Calculations on trigonal Co2AlSi2 (P-3m1) with r²SCAN-L yield a density of states N(E) averaged over approximately EF ± 0.2 eV of 0.301 states/eV per atom.